Simulation summary

self-adatom on Ir(111) precovered with 7.8 O atoms nm⁻², supercell area of 1.03 nm² by rev-vdW-DF2 => nearest-neighbor distance from adsorbate Ir to surface Ir 2.56 angstrom
two-atom system of uncharged W and Os in free space, lowest-energy electronic solution found, head-on encounter, energy as ECM by scalar-relativistic LDA (remark: not checked against measurements; lacks spin-orbit coupling, which matters here) => r_min(E = 1 eV) 1.633 angstrom, r_min(E = 3 eV) 1.602 angstrom, r_min(E = 10 eV) 1.521 angstrom, r_min(E = 30 eV) 1.389 angstrom, r_min(E = 100 eV) 1.188 angstrom
Al vacancy on Al-terminated D023 Al3Zr(101), most stable termination, unreconstructed by DFT-PBEsol (remark: the same calculation in r2SCAN missed its lab check on pure metals' adatoms; a lower path may exist) => migration energy Em for motion across [010] 2.69 eV, activation energy for diffusion perpendicular to [010] (formation + migration), stoichiometric crystal at 300 °C 3.12 eV
gaseous RhCl(CO), name: carbonylchlororhodium by ωB97M-V//ωB97X-D3(BJ) (remark: not checked against measurements) => anion VDE 2.92 eV
amorphous InZnO_x (In/Zn = 1/5), O atom (of a hydroxyl; neighbours Zn at 2.00 Å (which has 4 O), Zn at 2.07 Å (4 O), In at 2.22 Å (5 O); H at 0.983 Å; 0.98 Å from the defect) at an O vacancy holding two H (charge +2; as one H on metal and a hydroxyl; the missing O was bonded to 1 In and 3 Zn; nearest metals Zn at 1.9 Å, Zn at 2.2 Å, In at 2.3 Å, Zn at 2.8 Å and Zn at 3.1 Å) by DFT (r2SCAN) (remark: such values missed their lab check; a learned potential made the glass) => ¹⁷O C_Q -4.68 MHz, EFG asymmetry parameter η 0.46
bare RuAl (110) substrate, surface Ru atom (bonded to 6 Al and 4 Ru, and to O and Ru of the adsorbate; 0.1 Å below the adsorbate-free surface's top heavy atom; one of 2 alike) beside reacted RuO4 (split into O2Ru (on Al and Ru) and 2 × O (on Al and Ru)), adsorbed at a surface density of 1.00 × 10¹⁴ per cm² by r²SCAN+rVV10 (remark: other products may be lower) => minimum Ru–Al bond length 2.45 angstrom, d_max(Ru–Al) 2.72 angstrom, length of the shortest ruthenium–ruthenium bond 2.88 angstrom, max. Ru-Ru bond distance 3.04 angstrom, d(Ru–O_ads) 2.27 angstrom, Ru–Ru(adsorbate) bond length 2.41 angstrom
the gas-phase reaction Ir(C5Me5)(chd) + H2 → IrH(chd) + C5Me5H, chd: 1,3-cyclohexadiene by transition-state theory on PBE0-D3(BJ) (remark: not checked against measurements; the saddle lies below the separated products; oxidative addition wasn't searched) => log10 of the reaction frequency per molecule (s⁻¹) in 100 Pa of co-reactant at 200 °C -17.0, log10 of the reaction frequency per molecule (s⁻¹) in 100 Pa of co-reactant at 300 °C -12.2, log10 of the reaction frequency per molecule (s⁻¹) in 100 Pa of co-reactant at 400 °C -8.8
amorphous Ga2O3, Ga atom (bonded to 5 O; 3.71 Å from the defect) at interstitial H (charge -1; as H on metal; nearest metals Ga at 1.5 Å, Ga at 2.9 Å, Ga at 2.9 Å, Ga at 3.0 Å and Ga at 3.3 Å) by DFT (r2SCAN) (remark: such values missed their lab check; a learned potential made the glass; usually not the lowest form at this charge; the sign means little, as η is near 1) => nuclear quadrupole coupling constant C_Q of ⁷¹Ga -23.2 MHz, EFG asymmetry parameter η 0.92
amorphous indium gallium zinc oxide with an atomic ratio of In:Ga:Zn = 2:2:1, In atom (bonded to 6 O at 2.11 to 2.29 Å), pristine structure from quench run 7 by r²SCAN with semicore states (remark: such values missed their lab check, which had only other elements; a learned potential made the glass) => ¹¹⁵In NQCC (C_Q) -207 MHz
bare amorphous InGaZnO4, O atom (in C6H15O3Si; bonded to C and Si, and to Zn of the surface) of reacted Si(OEt)4 (split into C6H15O3Si (on O and Zn) and C2H5O (on Zn)), coverage 0.86 per nm² by PBEsol ΔSCF on r²SCAN+rVV10 geometries (remark: not checked against measurements; one small patch, and a learned potential made the glass; other products may be lower) => shift in oxygen 1s binding energy from that of oxygen bonded to carbon and silicon in tetraethoxysilane vapour 0.83 eV
Si(100)-(2×1), with one F on each dimer atom, etch step (*Si)2(*SiF)CF → the surface without it + CF2(g) (CF2 leaving, with its neighbour's F; C in place of the reacting Si atom), 1.18 nm² cell by HSE06-D3(BJ)//r²SCAN+rVV10 (remark: for the first to leave a perfect terrace; its k-points omit Γ, so the gap may be too wide) => calculated E_LUMO − E_HOMO of the reacted thin slab (surface states counted, any gas product removed) 1.12 eV, E_HOMO − E_vac of the slab (after the step, any gaseous product desorbed) -6.64 eV, E_LUMO of the reacted slab (E_vac = 0, any gas product removed) -5.52 eV
Si3N4 on the polar faces of Al0.25Ga0.75N, N atom (bonded to 2 Al at 1.90 to 1.91 Å and 2 Ga at 1.95 to 1.97 Å; 6.0 Å into the Al0.25Ga0.75N from the interface at the N face (000-1) of Al0.25Ga0.75N) in a stack by HSE06 ΔSCF (remark: atoms' shifts narrowly missed their lab check; one small model of the interface) => N 1s BE shift (reference: mean peak position inside the Al0.25Ga0.75N) -0.09 eV
gas-phase reaction Ir(Me-amd)(cod) → Ir(Me-amd) + cod, Me-amd: N,N'-dimethylacetamidinato, cod: 1,5-cyclooctadiene by CCSD(T)//PBE0-D3(BJ) (remark: not checked against measurements) => bond dissociation enthalpy, ΔH_298 487.0 kJ mol⁻¹
magnesium aluminium oxide (MgAl2O4) (Fd-3m, cubic), mode I cleavage on (311), spinel structure, a cut that shares one atomic plane's atoms between the two sides, with O outermost on both sides by r²SCAN+rVV10 on r²SCAN geometries (remark: not checked against measurements; this cut was chosen for its relaxed work, and a flat one may break fewer bonds) => maximum traction under rigid separation (estimated at the r2SCAN peak-traction opening) 40.0 GPa
free-standing monolayer MoSSe (Janus 2H) by rev-vdW-DF2 (remark: such values missed their lab check) => VBM w.r.t. vacuum -5.86 eV
Ru_5 cluster on the clean α-MoO3(010) surface, most stable cluster geometry obtained, surface reaction not included by rev-vdW-DF2 (remark: the same calculation in r2SCAN+rVV10 missed its lab check; may include a change of the surface itself) => Eb = [n E_adatom/slab − E_cluster/slab − (n − 1) E_slab]/n 0.86 eV, per-atom energy with the bulk metal as zero 2.10 eV, average binding energy per atom of the supported cluster, free-atom reference (positive = bound) 5.06 eV, ΔE of fission into supported clusters of size 3 and 2 0.49 eV
Mo/Mo via interface, bcc (001) on both sides, with 15.1 O atoms/nm² at the interface, stack given from the bottom upwards, close-packed rows aligned by DFT (r2SCAN) (remark: this method missed its lab check; an idealized interface; it has moments that may be an artifact; a lower structure may exist) => smallest work of separation among the possible fracture planes 2.54 J/m²
hydrolysis of the Si–F bond in Si(SiH3)3–F (a cluster model of halogen-etched silicon) in aqueous solution, associative reaction in pure water with 3 more waters included explicitly by r²SCAN-D4/SMD//B3LYP-D4 (remark: this method missed its lab check; the change with temperature is unreliable) => lg(k/s⁻¹) per bond from Eyring theory in pure H2O at 80 °C 1.5, lg(k/s⁻¹) per bond from Eyring theory in pure H2O at 160 °C 1.9
amorphous indium gallium zinc oxide with an atomic ratio of In:Ga:Zn = 1:3:2, Zn atom (bonded to 3 O and 1 H; to 4 O without the defect; 1.93 Å from the defect) at an O vacancy holding two H (charge +2; as one H on metal and a hydroxyl; the missing O was bonded to 1 In, 1 Ga and 2 Zn; nearest metals Ga at 1.7 Å, Zn at 2.1 Å, Zn at 2.3 Å, In at 2.8 Å and Ga at 3.5 Å) by HSE06 on r²SCAN geometries (remark: such values missed their lab check; a learned potential made the glass) => QCC C_Q for Zn-67 41.2 MHz
clean (100) surface of TiN, bis(cyclopentadienyl)ruthenium adsorbed on a full inhibitor layer of bis(dimethylamino)dimethylsilane (bound by SiMe2(NMe2)2 → SiC4H12N* + C2H6N*; 1.1 per nm²), surface cell area 1.78 nm² by r²SCAN+rVV10 (remark: not checked against measurements; its electronic state is in doubt) => molecular E_ads, negative for exothermic adsorption -0.64 eV
solid W(dmamp)2(NtBu)2, molecular crystal in the P-1 structure, primitive cell of 2 formula units by r²SCAN-D4//rev-vdW-DF2 (remark: the same calculation in rev-vdW-DF2 missed its lab check on differences between like compounds) => static energy of sublimation ΔE_sub, phonons and molecular vibrations excluded 114.8 kJ mol⁻¹, latent heat of sublimation at 298 K 111.0 kJ mol⁻¹, change in D4 dispersion energy on sublimation (static, gas minus crystal) 85.2 kJ mol⁻¹
ionizing electron–MoCl(NH2) collision producing MoCl + NH2⁺ + 2e in the gas phase by ωB97M-V//ωB97X-D3(BJ) (remark: not checked against measurements) => thermodynamic energy threshold E_thr at 0 K 14.47 eV
monoclinic (P21/c) Hf0.5Zr0.5O2 with Al on 3.12% and Sc on 3.12% of cation sites and compensating vacancies on 1.56% of O sites, zero stress, one Hf15Zr15AlScO63 special quasirandom structure (SQS) by DFT-PBEsol (remark: not checked against measurements) => calculated VBM–CBM gap (counting any defect levels) 3.72 eV
AuGa (Pnma, orthorhombic), crystal structure from r2SCAN, cell edges b, a, c in order of increasing length by LAK => resistivity–mean free path product for transport along a, constant-λ approximation 9.21 ×10⁻¹⁶ Ω m², resistivity–mean free path product for transport along b, constant-λ approximation 15.1 ×10⁻¹⁶ Ω m², resistivity–mean free path product for transport along c, constant-λ approximation 19.5 ×10⁻¹⁶ Ω m², resistivity-mean free path product ρλ in the constant-λ approximation (from the orientationally averaged conductivity) 13.3 ×10⁻¹⁶ Ω m²